Simulation summary

Calculations on a surface Zr atom (bonded to 6 O, and to Cl of the adsorbate; 1.5 Å below the adsorbate-free surface's top heavy atom) beside reacted SiH2Cl2 (split into SiH2 (on O) and 2 × Cl (on Zr)) on hydroxylated (-111) surface of monoclinic ZrO2 with 4.5 bridging OH groups per nm² (coverage 0.75 × 10¹⁴ cm⁻²) with r2SCAN ΔSCF on r2SCAN+rVV10 geometries (remark: its lab check passed, but had no case like this; other products may be lower; less sure for a transition metal in a compound) yield a zirconium 3d5/2 core-electron binding energy shift (ΔCEBE) from the same level in the substrate of -0.21 eV, a Zr 3d5/2 XPS shift due to initial-state effects, measured from the substrate's own peak of -0.27 eV and a ΔBE_final(Zr 3d5/2) vs. substrate peak of 0.06 eV.